Simulation summary

GaIn5As5Sb [P3m1], neutral Vac_{Ga} center, 48-site supercell, all Δμ = 0 relative to the elemental phases; WC (remark: doubtful: it includes the strain energy of another functional's geometry); formation energy 2.8 eV
YInSc4N6 (yttrium indium scandium nitride) [Cmmm], neutral In_{Sc} center (site 2 of 2), 24-site supercell, all Δμ = 0 relative to the elemental phases; PBE; formation energy 4.6 eV
stishovite (SiO2) [P42/mnm], neutral O interstitial, under -3.6% of biaxial strain in the (001) plane, 24-atom cell, Si-rich; PBEsol (remark: doubtful: it includes the strain energy of another functional's geometry); formation energy 9.7 eV
CaBe2Ge2 (calcium beryllium germanide) [P4/nmm], neutral Ca_{i} center, 30-site supercell, all Δμ = 0 relative to the elemental phases; LDA (remark: doubtful: it includes the strain energy of another functional's geometry); formation energy 3.0 eV